Simulation summary

| Formula | Space group | Method | Remark | Result |
|---|---|---|---|---|
| rock-salt PbTe | - | HSE06 + SOC | - | intrinsic conductivity per unit relaxation time (σ/τ) at T = 300 K 0.046 ×10¹⁸ per Ω m s; intrinsic conductivity per unit relaxation time (σ/τ) at T = 600 K 0.91 ×10¹⁸ per Ω m s; intrinsic conductivity per unit relaxation time (σ/τ) at T = 900 K 3.6 ×10¹⁸ per Ω m s |
| orthorhombic BaCuScTe3 | Cmcm, no. 63 | r2SCAN + SOC | The undoped crystal's own electrons and holes change the coefficient by 10 μV/K or more up to 10¹⁹ per cm³ at 600 K and up to 10¹⁹ at 900 K, and the second set's often at heavier doping and lower temperature too. Those values hang on the gap, and on giving electrons and holes the same relaxation time. r2SCAN usually makes a gap too narrow. HSE06 gives these bands a gap of 0.60 eV | ratio of a-axis electrical conductivity to relaxation time at 300 K without doping 0.015 ×10¹⁸ per Ω m s; ratio of a-axis electrical conductivity to relaxation time at 600 K without doping 0.45 ×10¹⁸ per Ω m s; ratio of a-axis electrical conductivity to relaxation time at 900 K without doping 1.8 ×10¹⁸ per Ω m s; undoped electrical conductivity over relaxation time along the b axis at 300 K 0.0045 ×10¹⁸ per Ω m s; undoped electrical conductivity over relaxation time along the b axis at 600 K 0.14 ×10¹⁸ per Ω m s; undoped electrical conductivity over relaxation time along the b axis at 900 K 0.55 ×10¹⁸ per Ω m s |
| rhombohedral SnSb2Te4 | R-3m, no. 166 | HSE06 + SOC | - | intrinsic conductivity per unit relaxation time (σ/τ) at T = 300 K 0.042 ×10¹⁸ per Ω m s; intrinsic conductivity per unit relaxation time (σ/τ) at T = 600 K 0.55 ×10¹⁸ per Ω m s; intrinsic conductivity per unit relaxation time (σ/τ) at T = 900 K 2.1 ×10¹⁸ per Ω m s |
| monoclinic Bi2Se3 | P21/m, no. 11 | r2SCAN + SOC | The undoped crystal's own electrons and holes change the coefficient by 10 μV/K or more up to 10¹⁹ per cm³ at 600 K and up to 10²⁰ at 900 K, and the second set's often at heavier doping and lower temperature too. Those values, of which some even have their sign reversed, hang on the gap, and on giving electrons and holes the same relaxation time. r2SCAN usually makes a gap too narrow. HSE06 gives these bands a gap of 0.62 eV | intrinsic conductivity per unit relaxation time (σ/τ) at T = 300 K 0.00030 ×10¹⁸ per Ω m s; intrinsic conductivity per unit relaxation time (σ/τ) at T = 600 K 0.075 ×10¹⁸ per Ω m s; intrinsic conductivity per unit relaxation time (σ/τ) at T = 900 K 0.60 ×10¹⁸ per Ω m s |